DFT results

* a-InGaZnO (In:Ga:Zn = 2:1:2), Zn atom (neighbours O at 1.93, 1.94 and 1.97 Å; H at 1.63 Å; nearest metal Zn at 3.06 Å; 1.63 Å from the defect) at interstitial H (charge -1; as H on metal; nearest metals Zn at 1.6 Å, In at 1.9 Å, Ga at 3.4 Å, Zn at 3.5 Å and Zn at 3.5 Å): r²SCAN (remark: not checked against measurements; a learned potential made the glass; usually not the lowest form at this charge; without the cell's charged background, about 0.2 eV higher per unit of positive charge; with the core hole its sign may differ) Zn 1s binding energy shift in the initial-state approximation, relative to the Zn mean in the pristine film 0.63 eV, initial-state Zn 1s core-level shift (CLS) from the same atom's binding energy in the pristine structure 0.59 eV
* COOH(ads) on Rh(111) at a preadsorbed hfac coverage of 1.3 nm⁻², 1.57 nm² cell, hfac: hexafluoroacetylacetonate: rev-vdW-DF2 (remark: this method missed its lab check on clean surfaces; the clean surface's cell may differ in width) shift in adsorption energy vs. the clean surface (positive if weaker) -0.19 eV